DFT results

alpha-diplatinum silicide, Zn_Pt center, with 12.5% zinc; PBEsol; near-Fermi-level density of states (DOS, window half-width ≈ 0.4 eV) 0.333 states/eV per atom
Ca2NiAgC (space group P4/mmm), neutral C-on-Ni antisite, 30-atom cell; HISS; near-Fermi-level density of states (DOS, window half-width ≈ 0.4 eV) 0.289 states/eV per atom
scandium telluride Sc₃Te₄ (space group Cmmm, orthorhombic), Br_Te center (5-fold site), substituted fraction x = 1/16; SG4; near-Fermi-level density of states (DOS, window half-width ≈ 0.4 eV) 0.452 states/eV per atom
Sc-Ir compound Sc₂Ir (space group Fd3̄m, cubic), Hf_Sc center (6-fold site), substituted fraction x = 1/16; TPSS; near-Fermi-level density of states (DOS, window half-width ≈ 0.4 eV) 0.794 states/eV per atom
Y₆Sb₂As₃Te (space group P1̄, triclinic), W_Sb center, substituted fraction x = 1/6; HSE06; near-Fermi-level density of states (DOS, window half-width ≈ 0.4 eV) 0.239 states/eV per atom
La-Y-Cu compound LaYCu₂ (space group P4/mmm, tetragonal), Va_La⁰ center, periodic cell with 32 atoms; WC; near-Fermi-level density of states (DOS, window half-width ≈ 0.4 eV) 0.843 states/eV per atom
sodium barium niobium oxide NaBaNb₂O₆ (space group P4/mmm, tetragonal); MS0; near-Fermi-level density of states (DOS, window half-width ≈ 0.4 eV) 0.176 states/eV per atom
Ba-Mg-Zn compound BaMg₁₁Zn (space group C2/m, monoclinic), Mgᵢ⁰ center, periodic cell with 52 atoms; r2SCAN+SOC; near-Fermi-level density of states (DOS, window half-width ≈ 0.4 eV) 0.401 states/eV per atom
Ir-Co-Pt-Al compound Ir₂Co₂PtAl₅ (space group C2/m, monoclinic), Va_Al⁰ center (next to 6 Al, 3 Co, 3 Ir and 2 Pt), periodic cell with 30 atoms; HSEsol; near-Fermi-level density of states (DOS, window half-width ≈ 0.4 eV) 0.277 states/eV per atom
AuCl2 (space group Cmce); vdW-DF3-opt2; near-Fermi-level density of states (DOS, window half-width ≈ 0.4 eV) 0.510 states/eV per atom
zirconium vanadium nitride ZrVN₂ (space group P3m1, trigonal); LDA; near-Fermi-level density of states (DOS, window half-width ≈ 0.4 eV) 0.618 states/eV per atom
Ba-Sr-Ag-Zn compound BaSrAg₂Zn₂ (space group P3̄m1, trigonal), Va_Sr⁰ center, periodic cell with 24 atoms; r2SCAN; near-Fermi-level density of states (DOS, window half-width ≈ 0.4 eV) 0.620 states/eV per atom
AlNb₂C MAX phase, Ag_Al center, substituted fraction x = 1/8; r2SCAN+SOC; near-Fermi-level density of states (DOS, window half-width ≈ 0.4 eV) 0.392 states/eV per atom
sodium lithium ruthenium oxide NaLiRu₂O₆ (space group C2, monoclinic); vdW-DF2; near-Fermi-level density of states (DOS, window half-width ≈ 0.4 eV) 0.490 states/eV per atom
titanium molybdenum carbide Ti₅MoC₆ (space group C2/m, monoclinic); MS-B86bl; near-Fermi-level density of states (DOS, window half-width ≈ 0.4 eV) 0.275 states/eV per atom
Sc-Ni-In compound Sc₃Ni₂In₄ (space group P6̄, hexagonal); r2SCAN+rVV10+SOC; near-Fermi-level density of states (DOS, window half-width ≈ 0.4 eV) 0.379 states/eV per atom